{"formula": "tetragonal La2Rh3CuGa4", "sg": "P-4m2, #115", "xc": "PBEsol", "density of states within about 0.4 eV of the Fermi level [states/eV per atom]": 0.699}
{"formula": "NiAu2Zn", "sg": "P4mm", "case": "(110) surface, 8.1 Å film", "xc": "r2SCAN", "mean distance to the nearest neighbour [Å]": 2.504, "distance between the film's outermost nuclei [Å]": 6.415, "shortest distance between two atoms [Å]": 2.364}
{"formula": "orthorhombic Mg2PbSnSe4", "sg": "Pmm2, #25", "case": "neutral missing Se atom (v_Se) (site 2 of 4), vs. pure elements, 32 atoms/cell", "xc": "r2SCAN+SOC", "remark": "doubtful: it includes the strain energy of another functional's geometry", "formation energy [eV]": 2.49}
{"formula": "hexagonal TiAuAl", "sg": "P-6m2, #187", "case": "(11-20) surface plane, film thickness 10.9 Å", "xc": "r2SCAN+SOC", "work function [eV]": 4.59}